First-principles data

Within DD-PBE0 on HSE06 geometries, the (N(O) + Va(Y)) complex in cubic yttrium oxide (charge -1, spin 1/2, on the Y site with 6 O at a mean 2.28 Å, about C1 symmetry, nucleus: Y with 5 O at 2.14 to 2.29 Å, 3.48 Å from the atom with the most spin) (remark: this charge is never the stable one; the isotropic part lacks core polarization) is found to have an isotropic ⁸⁹Y hyperfine coupling a of -0.30 MHz and an axial ⁸⁹Y hyperfine coupling b (A∥ = a + 2b) of -0.30 MHz.